{"compound": "ordered Ga0.25In0.75Sb", "space_group": "Amm2, #38", "system": "[010] axis strained uniaxially by +2.4%", "method": "DFT-r2SCAN", "total energy per atom referenced to zero strain [meV per atom]": 3.851, "tension-positive uniaxial stress [GPa]": 1.519}
{"compound": "paraelectric NbLiO3", "system": "+1% equibiaxial strain in (0001)", "method": "DFT-PBE", "total energy per atom referenced to zero strain [meV per atom]": 1.536, "mean in-plane stress (negative in compression) [GPa]": 2.573}
{"compound": "PHF2", "space_group": "P2_12_12_1, #19", "system": "-0.75% equibiaxial strain in (001)", "method": "PET-OMat-S+D3(BJ) (machine-learned potential)", "total energy per atom referenced to zero strain [meV per atom]": 0.132, "mean in-plane stress (negative in compression) [GPa]": -0.227}
{"compound": "HfZr3C4", "space_group": "Pm-3m", "system": "+2% uniaxial strain along [111]", "method": "SevenNet-0 (machine-learned potential)", "total energy per atom referenced to zero strain [meV per atom]": 5.163, "tension-positive uniaxial stress [GPa]": 6.422}
{"compound": "Mo2S3Se", "space_group": "P3m1", "system": "-1.5% uniaxial strain along [1-100]", "method": "MACE-MPA-0+D3(BJ) (machine-learned potential)", "total energy per atom referenced to zero strain [meV per atom]": 3.307, "tension-positive uniaxial stress [GPa]": -3.885}
{"compound": "ordered Sc0.5In0.25Al0.25N", "space_group": "Pmmm, #47", "system": "+0.75% equibiaxial strain in (001)", "method": "PET-OMat-S (machine-learned potential)", "total energy per atom referenced to zero strain [meV per atom]": 1.625, "mean in-plane stress (negative in compression) [GPa]": 3.068}
{"compound": "bismoclite (BiOCl)", "system": "[110] axis strained uniaxially by +4.5%", "method": "revPBE+D3(BJ)", "total energy per atom referenced to zero strain [meV per atom]": 14.72, "tension-positive uniaxial stress [GPa]": 5.401}
{"compound": "Cd3TeS2", "space_group": "Cmc2_1, #36", "system": "[100] axis strained uniaxially by +2.4%", "method": "DFT-PBEsol", "total energy per atom referenced to zero strain [meV per atom]": 2.071, "tension-positive uniaxial stress [GPa]": 1.063}
{"compound": "ordered Sn0.25Ge0.75O2", "space_group": "C2/m, #12", "system": "[001] axis strained uniaxially by +1%", "method": "PET-OMat-S+D3(BJ) (machine-learned potential)", "total energy per atom referenced to zero strain [meV per atom]": 0.619, "tension-positive uniaxial stress [GPa]": 1.892}
{"compound": "PbCd5Se6", "space_group": "P3m1", "system": "+2.4% biaxial strain in the (0001) plane", "method": "PET-OMAD-S (machine-learned potential)", "total energy per atom referenced to zero strain [meV per atom]": 7.156, "mean in-plane stress (negative in compression) [GPa]": 1.567}
{"compound": "aluminum antimonide (AlSb)", "system": "[111] axis strained uniaxially by -1%", "method": "DFT-PBE", "total energy per atom referenced to zero strain [meV per atom]": 0.855, "tension-positive uniaxial stress [GPa]": -0.883}
{"compound": "In4PAs2Sb", "space_group": "Pmm2", "system": "-1.2% biaxial strain in the (001) plane", "method": "DFT (LDA)", "total energy per atom referenced to zero strain [meV per atom]": 2.020, "mean in-plane stress (negative in compression) [GPa]": -0.962}